First-principles data

non-crystalline Ga₂O₃, O atom (of a hydroxyl; neighbours Ga at 1.88 Å (which has 4 O), Ga at 1.94 Å (5 O); H at 0.976 Å; 0.98 Å from the defect) at interstitial H (charge +1; as a hydroxyl; nearest metals Ga at 2.5 Å, Ga at 2.5 Å, Ga at 2.8 Å, Ga at 2.9 Å and Ga at 3.2 Å); HSE06 ΔSCF on r2SCAN geometries (remark: a learned potential made the glass; includes a lasting rearrangement of the glass; without the cell's charged background, about 0.2 eV higher per unit of positive charge); core-level O 1s binding-energy shift (relative to its element's mean in the defect-free film) 1.72 eV
the reaction CH3C(CH2)NC(CH2)NC(CH3)CH3* → CH3C(CH2)NC(CH2)NC(CH2)CH3* + H* on Al/Cu-terminated η2-CuAl(001) (axes b < c < a); harmonic transition-state theory on RPBE//rev-vdW-DF2; log10 of the forward rate constant in s⁻¹ (200 °C) 5.3; log10 of the forward rate constant in s⁻¹ (300 °C) 6.8; log10 of the forward rate constant in s⁻¹ (400 °C) 7.8; log10 of the backward rate constant in s⁻¹ (300 °C, per site at unit coverages) 5.2
cleavage of the ring–SiCl₃ bond in cyclo[CH(SiCl₃)CHCHCHCH]*, giving (Cp)* and SiCl₃*, on the (010) face of ScSi terminated by Sc/Si (axes c < a < b); harmonic transition-state theory on r2SCAN+rVV10//rev-vdW-DF2 (remark: the same calculation in rev-vdW-DF2 missed its lab check on barriers; no saddle was found on the path); log10 of the forward rate constant in s⁻¹ (200 °C) 13.0; log10 of the forward rate constant in s⁻¹ (300 °C) 13.1; log10 of the forward rate constant in s⁻¹ (400 °C) 13.1; log10 of the backward rate constant in s⁻¹ (300 °C, per site at unit coverages) -7.6; log10 of the reaction probability per collision from the gas (300 °C) 0.0
step HF* + O* → OH* + F* on the (100) facet of Rh; rev-vdW-DF2 (remark: not checked against measurements); reaction energy (each species adsorbed separately) -0.48 eV